DFT results

With r2SCAN+rVV10, we obtain for C10H8N2O6V2Zn [P-1, no. 2] a ratio of bulk to shear moduli (K/G) of 1.96, a P-wave velocity VP of 4.16 km/s, a shear-wave speed cs of 2.29 km/s, an average sound velocity of 2.55 km/s, a TD of 347 K and a minimum lattice thermal conductivity κ_min of 1.0 W/m·K. With r²SCAN, we obtain for SrLiBS3 [Pnma, no. 62] a ratio of bulk to shear moduli (K/G) of 1.78, a P-wave velocity VP of 4.92 km/s, a shear-wave speed cs of 2.79 km/s, an average sound velocity of 3.10 km/s, a TD of 339 K and a minimum lattice thermal conductivity κ_min of 0.79 W/m·K. Calculations on Pt2YSr [P4/mmm, no. 123] with r²SCAN (remark: metallic, and in good metals electrons carry most of the heat) yield a ratio of bulk to shear moduli (K/G) of 2.33, a P-wave velocity VP of 3.47 km/s, a shear-wave speed cs of 1.81 km/s, an average sound velocity of 2.03 km/s, a TD of 212 K and a minimum lattice thermal conductivity κ_min of 0.49 W/m·K. With r²SCAN, we obtain for WZn2CaN4 [Pmn21, no. 31] a ratio of bulk to shear moduli (K/G) of 2.66, a P-wave velocity VP of 5.57 km/s, a shear-wave speed cs of 2.79 km/s, an average sound velocity of 3.13 km/s, a TD of 392 K and a minimum lattice thermal conductivity κ_min of 1.1 W/m·K. Calculations on Sr2MgPd3Sn4 [P-4m2] with r²SCAN (remark: metallic, and in good metals electrons carry most of the heat) yield a ratio of bulk to shear moduli (K/G) of 2.95, a P-wave velocity VP of 3.84 km/s, a shear-wave speed cs of 1.86 km/s, an average sound velocity of 2.09 km/s, a TD of 215 K and a minimum lattice thermal conductivity κ_min of 0.50 W/m·K. Calculations on Li13Si4 [Pbam] with r²SCAN (remark: metallic, and in good metals electrons carry most of the heat) yield a ratio of bulk to shear moduli (K/G) of 1.15, a P-wave velocity VP of 7.48 km/s, a shear-wave speed cs of 4.75 km/s, an average sound velocity of 5.22 km/s, a TD of 622 K and a minimum lattice thermal conductivity κ_min of 1.5 W/m·K. With r2SCAN+rVV10, we obtain for Ba2Zr3S8 [C2/m] a ratio of bulk to shear moduli (K/G) of 3.74, a P-wave velocity VP of 4.38 km/s, a shear-wave speed cs of 1.95 km/s, an average sound velocity of 2.20 km/s, a TD of 217 K and a minimum lattice thermal conductivity κ_min of 0.51 W/m·K. Calculations on C5H12MnN2O9 [P-1] with r2SCAN+U+rVV10 yield a ratio of bulk to shear moduli (K/G) of 2.55, a P-wave velocity VP of 4.49 km/s, a shear-wave speed cs of 2.28 km/s, an average sound velocity of 2.55 km/s, a TD of 363 K and a minimum lattice thermal conductivity κ_min of 1.1 W/m·K. With r²SCAN, we obtain for BiLi6RbO6 [R-3m, no. 166] a ratio of bulk to shear moduli (K/G) of 1.65, a P-wave velocity VP of 5.82 km/s, a shear-wave speed cs of 3.37 km/s, an average sound velocity of 3.74 km/s, a TD of 504 K and a minimum lattice thermal conductivity κ_min of 1.4 W/m·K. Calculations on Zn15Mg2Ca2 [R-3m, no. 166] with r²SCAN (remark: metallic, and in good metals electrons carry most of the heat) yield a ratio of bulk to shear moduli (K/G) of 1.66, a P-wave velocity VP of 4.70 km/s, a shear-wave speed cs of 2.71 km/s, an average sound velocity of 3.01 km/s, a TD of 353 K and a minimum lattice thermal conductivity κ_min of 0.87 W/m·K. With r2SCAN+U, we obtain for MnZnBi2O6 [R3, no. 146] a ratio of bulk to shear moduli (K/G) of 3.27, a P-wave velocity VP of 4.33 km/s, a shear-wave speed cs of 2.02 km/s, an average sound velocity of 2.27 km/s, a TD of 295 K and a minimum lattice thermal conductivity κ_min of 0.88 W/m·K. Calculations on Pd5MnP [P4/mmm, no. 123] with r²SCAN (remark: metallic, and in good metals electrons carry most of the heat) yield a ratio of bulk to shear moduli (K/G) of 2.69, a P-wave velocity VP of 5.09 km/s, a shear-wave speed cs of 2.54 km/s, an average sound velocity of 2.85 km/s, a TD of 345 K and a minimum lattice thermal conductivity κ_min of 0.93 W/m·K.